According to rev-vdW-DF2//r²SCAN+rVV10, butyl(dimethylamino)dimethylsilane adsorbed on bare TiN(100) (1.16 nm² cell) (remark: not checked against measurements; crowded by its periodic images) has a ΔE$_{ads}$ for the molecularly adsorbed state (negative = stable) of -1.24 eV.
At the r²SCAN+rVV10 level, tricarbonyl(trimethylenemethane)ruthenium adsorbed on a full inhibitor layer of pyridine (bound by pyridine → C5H4N* + H*; 3.8 per nm²), less one molecule per cell, on bare C54 TiSi$_{2}$(001) surface (simulation cell cross-section 1.57 nm²) (remark: not checked against measurements; the slab has a lower form) shows a ΔE$_{ads}$ for the molecularly adsorbed state (negative = stable) of -0.66 eV.
At the optB88-vdW//r²SCAN+rVV10 level, bis(tert-butylimido)bis(dimethylamido)molybdenum adsorbed on a-WO$_{3}$ surface (4.1 OH nm⁻²) representing the native oxide of tungsten (simulation cell cross-section 1.46 nm²) (remark: not checked against measurements; one patch of a glass that a learned potential made) shows a ΔE$_{ads}$ for the molecularly adsorbed state (negative = stable) of -1.69 eV.
At the optB88-vdW//r²SCAN+rVV10 level, bis(cyclopentadienyl)dimethylhafnium adsorbed on a full inhibitor layer of ethanol (bound by EtOH → C2H5O* + ½ H2; 6.7 per nm²), less one molecule per cell, on clean W(110) surface (simulation cell cross-section 1.48 nm²) (remark: not checked against measurements; the reference layer relaxed to a lower form) shows a ΔE$_{ads}$ for the molecularly adsorbed state (negative = stable) of -0.80 eV.
At the optB88-vdW//r²SCAN+rVV10 level, WCl5 adsorbed on a full inhibitor layer of (dimethylamino)trimethylsilane (bound by SiMe3(NMe2) + H* → SiC3H9* + C2H7N; 2.8 per nm²) on amorphous SiO2 with 4.1 OH per nm² (1.45 nm² cell) (remark: not checked against measurements; one patch of a glass that a learned potential made; the slab has a lower form) shows a ΔE$_{ads}$ for the molecularly adsorbed state (negative = stable) of -0.73 eV.
According to optB88-vdW//r²SCAN+rVV10, HfCl4 adsorbed on a full inhibitor layer of benzaldehyde (bound by benzaldehyde → C7H5O* + ½ H2; 2.5 per nm²) on clean Ru(0001) surface (simulation cell cross-section 1.57 nm²) (remark: not checked against measurements; the inhibitors move aside, over an unknown barrier) has a ΔE$_{ads}$ for the molecularly adsorbed state (negative = stable) of -1.22 eV.
According to ωB97M-V//r²SCAN+rVV10, tricarbonyl(trimethylenemethane)ruthenium adsorbed on a full inhibitor layer of butylphosphonic acid (bound by BuPO3H2 + OH* → PC4H10O3* + H2O; 3.3 per nm²) on amorphous HfO$_{2}$ with 6.7×10¹⁴ OH/cm² (simulation cell cross-section 1.19 nm²) (remark: not checked against measurements; one patch of a glass that a learned potential made) has a ΔE$_{ads}$ for the molecularly adsorbed state (negative = stable) of -0.64 eV.
According to r²SCAN+rVV10, HfCl4 adsorbed on a full inhibitor layer of butyltrihydroxysilane (bound by Si(nBu)(OH)3 + NH2* → SiC4H11O3* + NH3; 3.4 per nm²) on amorphous Si3N4 with 4.3 NH2 and 4.3 NH per nm² (1.16 nm² cell) (remark: not checked against measurements; includes a rearrangement of the surface; it binds more strongly between the inhibitors; one patch of a glass that a learned potential made; the slab has a lower form) has a ΔE$_{ads}$ for the molecularly adsorbed state (negative = stable) of -1.06 eV.